Calculated properties

half-Heusler RuSbV(110) slab, RuSbV termination above RuSbV, from the bulk band edges
functional: r²SCAN
CBM depth below vacuum: 4.07 eV

Mg$_{5}$O$_{6}$Zn(10-1) slab (C2/m), Mg5O6Zn termination above Mg5O6Zn, from the bulk band edges
functional: HSE06
CBM depth below vacuum: 0.41 eV

BaFeLa$_{2}$S$_{5}$(101) slab (I4/mcm), a half-occupied layer of S termination above La, from the bulk band edges
functional: r²SCAN
CBM depth below vacuum: 4.31 eV

Ba7Zr(BO3)6 (R-3), (10-11) surface, ending in Ba over 2 O, from the bulk band edges
functional: r²SCAN
CBM depth below vacuum: -0.42 eV

Nb$_{2}$Pd$_{3}$S$_{8}$(110) slab (Pbam), Pd termination above S, S and Nb, from the bulk band edges
functional: r²SCAN
CBM depth below vacuum: 4.90 eV

kesterite-type Ag$_{2}$GeS$_{4}$Zn(110) slab, a half-occupied layer of AgZn termination above S, from the bulk band edges
functional: r²SCAN
CBM depth below vacuum: 4.47 eV

chalcopyrite As$_{2}$MgSn(101) slab, a half-occupied layer of As termination above Mg, As and Sn, from the bulk band edges
functional: HSE06
CBM depth below vacuum: 3.60 eV

Ag$_{2}$Ga$_{2}$S$_{3}$Te(20-1) slab (C2), Ag termination above S, from the bulk band edges
functional: r²SCAN
CBM depth below vacuum: 4.26 eV

Sm2SCl4 (C2/c), (311) surface, ending in half a plane of Cl over half a plane of Cl and SCl, from the bulk band edges
functional: r²SCAN
remark: 4f levels left out
CBM depth below vacuum: 3.35 eV

AgPS$_{4}$Zn(100) slab (Pna2$_{1}$), 2 S termination above Zn, from the bulk band edges
functional: r²SCAN
CBM depth below vacuum: 3.59 eV

BF$_{5}$Mg(010) slab (C2/c), 2 F termination above B, from the bulk band edges
functional: r²SCAN
CBM depth below vacuum: 1.95 eV

NaMg(SO4)F (C2/c), (100) surface, ending in O over O and NaMgSF, from the bulk band edges
functional: r²SCAN
CBM depth below vacuum: 1.07 eV

AsBBa$_{3}$S$_{7}$(001) slab (Pnma), a half-occupied layer of S termination above As, from the bulk band edges
functional: HSE06
CBM depth below vacuum: 3.75 eV

BaCuO$_{4}$(001) slab (P-1), O termination above BaO, from the bulk band edges
functional: HSE06
CBM depth below vacuum: 3.10 eV

O$_{4}$TiV$_{2}$(100) slab (Fd-3m), Ti termination above V$_{2}$O$_{4}$, from the bulk band edges
functional: HSE06
CBM depth below vacuum: 1.77 eV

Ga2Si2O7 (P21/c), (010) surface, ending in 2 O over Ga, from the bulk band edges
functional: r²SCAN
CBM depth below vacuum: 3.75 eV